First-principles data

lead chromium selenide PbCrSe2 (Cmcm)
functional: r2SCANh
r²SCANh bandgap Eg: 1.60 eV
ΔEg (smallest vertical gap minus band gap, r²SCANh): 0.00 eV

thallium iron sulfide TlFeS2 (P4_2/mmc)
functional: r2SCANh
r²SCANh bandgap Eg: 1.52 eV
ΔEg (smallest vertical gap minus band gap, r²SCANh): 0.20 eV

AuCrSeS (R3m)
functional: r2SCANh
r²SCANh bandgap Eg: 1.47 eV
ΔEg (smallest vertical gap minus band gap, r²SCANh): 0.79 eV

lithium chromium sulfide LiCrS2 (I4_1/amd)
functional: r2SCANh
r²SCANh bandgap Eg: 1.53 eV
ΔEg (smallest vertical gap minus band gap, r²SCANh): 0.00 eV

yttrium iron nitride Y2FeN3 (Immm)
functional: r2SCANh
r²SCANh bandgap Eg: 1.51 eV
ΔEg (smallest vertical gap minus band gap, r²SCANh): 0.01 eV

BiCr3S6 (C2/m)
functional: r2SCANh
r²SCANh bandgap Eg: 1.41 eV
ΔEg (smallest vertical gap minus band gap, r²SCANh): 0.00 eV

NiCr2Se2S2 (C2/m)
functional: r2SCANh
r²SCANh bandgap Eg: 1.20 eV
ΔEg (smallest vertical gap minus band gap, r²SCANh): 0.48 eV